DFT results

orthorhombic Pca2_1 ZrO$_{2}$ with Gd and Ga on 3.12% and 3.12% of the cation sites and compensating V_O on 1.56% of the O sites, σ = 0, single SQS configuration, Zr$_{30}$GdGaO$_{63}$ by r²SCAN => average low-frequency dielectric constant at constant strain 27.3, static k value along the long a-axis at fixed strain 22.0, static dielectric constant along b at fixed strain 28.2, static relative permittivity ε$_{r}$ along the polar c-axis at constant strain 31.6